Simulation summary

Q: What does DFT-r2SCAN give for an interstitial O2 molecule in amorphous InGaZnO4 of low density (5.53 g/cm³) (at a site beside a void where it rests at charge 0 as a triplet O2 molecule, with O bonded to no metal, and O bonded to no metal) (remark: a learned potential made the glass; not checked against measurements, and a related check on crystals missed; one site in one model)?
A: The (-2/0) thermodynamic transition level below the conduction band edge is 0.43 eV.